* amorphous SiO$_2$ with 4.1 OH groups/nm², N atom (in C8H25MoN4; bonded to H, 2 C and Mo) of reacted Mo(NMe2)4 (turned into C8H25MoN4 (with H from the slab, on O)), coverage 0.69 per nm²: HSE06 ΔSCF on r2SCAN+rVV10 geometries (remark: not checked against measurements; one small patch, and a learned potential made the glass; the surface is metastable, as it has a lower form; other products may be lower) core-level N 1s binding-energy shift (relative to N bonded to 2 C and Mo in gaseous Mo(NMe2)4) 1.85 eV